Hf6PtSn (space group No. 147) (+1.5% (0001) biaxial strain) was studied in PET-OMat-S (machine-learned potential), where its strain energy E_s equals 5.426 meV atom⁻¹ and its ⟨σ_∥⟩ (tension positive) equals 2.753 GPa. orthorhombic In2W3O12 (+3% (001) biaxial strain) was studied in PET-OMAD-S (machine-learned potential), where its strain energy E_s equals 6.398 meV atom⁻¹ and its ⟨σ_∥⟩ (tension positive) equals 1.964 GPa. Cs2CrBr6 (space group No. 225) (uniaxial strain ε = +2% along [110]) was studied in PET-OMat-S (machine-learned potential), where its strain energy E_s equals 0.359 meV atom⁻¹ and its axial stress under uniaxial loading (tensile positive) equals 0.175 GPa. Within PET-OMAD-S (machine-learned potential), Ag3PS4 (space group No. 31) (strained +6.75% in shear between [001] and [010]) is found to have a strain energy E_s of 3.548 meV atom⁻¹ and a shear component of the stress tensor of 0.808 GPa. Within r2SCAN, CrRh3 (space group No. 221) (+1% (001) biaxial strain) (remark: doubtful) is found to have a strain energy E_s of 3.012 meV atom⁻¹ and a ⟨σ_∥⟩ (tension positive) of 3.536 GPa. Within SevenNet-0 (machine-learned potential), β1-Cu3Al (space group Fm-3m) (+0.75% biaxial strain in the (110) plane) is found to have a strain energy E_s of 0.741 meV atom⁻¹ and a ⟨σ_∥⟩ (tension positive) of 1.263 GPa. Within PBEsol, 2H-CuAlO2 (uniaxial strain ε = +0.8% along [11-20]) is found to have a strain energy E_s of 0.387 meV atom⁻¹ and an axial stress under uniaxial loading (tensile positive) of 2.102 GPa. Ga3Al5PAs7 (space group No. 6) (uniaxial strain ε = -0.8% along [001]) was studied in PET-OMAD-S (machine-learned potential), where its strain energy E_s equals 0.494 meV atom⁻¹ and its axial stress under uniaxial loading (tensile positive) equals -0.894 GPa. rock-salt InN (space group No. 225) (-0.8% (001) biaxial strain) was studied in GFN1-xTB (tight binding), where its strain energy E_s equals 1.688 meV atom⁻¹ and its ⟨σ_∥⟩ (tension positive) equals -2.629 GPa. Sn2WMoS8 (space group No. 156) (-1.5% strain along [1-100], no Poisson relaxation) was studied in MACE-MPA-0+D3(BJ) (machine-learned potential), where its strain energy E_s equals 2.375 meV atom⁻¹ and its axial stress under uniaxial loading (tensile positive) equals -2.665 GPa. BaCaTi2O6 (space group No. 38) (+1.5% (010) biaxial strain) was studied in rigid-ion Morse (force field) (remark: doubtful), where its strain energy E_s equals 5.766 meV atom⁻¹ and its ⟨σ_∥⟩ (tension positive) equals 4.978 GPa. Within SevenNet-0 (machine-learned potential), HfCrRuAl (space group No. 216) (+0.8% (111) biaxial strain) is found to have a strain energy E_s of 1.300 meV atom⁻¹ and a ⟨σ_∥⟩ (tension positive) of 1.727 GPa.